Simulation summary

vacancy of oxygen at the 180-degree domain wall on (010) in polar orthorhombic (Pca21) HfO₂, with the tetragonal pattern reversed and the polar layers in register, which is locally Pbca, charge +2, defect at (0.25, 0.25, 0.25) of the non-polar parent's cell, 4-fold O site, one defect per 53 Å² of wall; r²SCAN on r²SCAN+rVV10 geometries (remark: not checked against measurements; uncorrected for its images' field, which can attract the wall); domain-wall binding energy of the defect (positive = bound): -0.003 eV; absolute energy difference between the two domains: 0.001 eV
N in place of O at the 180° domain wall on (010) in polar orthorhombic (Pca21) HfO2, with the tetragonal pattern kept and the polar layers in register, at -1% biaxial strain across the polar axis, charge -1, defect at (0.25, 0.25, 0.25) of the non-polar parent's cell, 4-fold O site, one defect per 53 Å² of wall; LDA on r²SCAN+rVV10 geometries (remark: not checked against measurements; uncorrected for its images' field, which can attract the wall); domain-wall binding energy of the defect (positive = bound): 0.012 eV; absolute energy difference between the two domains: 0.001 eV
substitutional Y on the Al site at the 180° domain wall lying in the (21-30) plane of wurtzite AlN, an IDB* with a kink every 2½ cells, whose step moves those kinks, at -2% biaxial strain across the polar axis, charge 0, one defect per 81 Å² of wall; PBEsol on r²SCAN+rVV10 geometries (remark: not checked against measurements; a deeper place may be missing); domain-wall binding energy of the defect (positive = bound): 0.062 eV
lanthanum substituted on the zirconium site at the 180° domain wall on (100) in ferroelectric Pca2_1 ZrO₂, with the tetragonal pattern reversed and the polar layers in register, charge -1, defect at (0, 0, 0) of the non-polar parent's cell, one defect per 51 Å² of wall; HSE06 on r²SCAN+rVV10 geometries (remark: not checked against measurements; uncorrected for its images' field, which can attract the wall); domain-wall binding energy of the defect (positive = bound): 0.369 eV; absolute energy difference between the two domains: 0.001 eV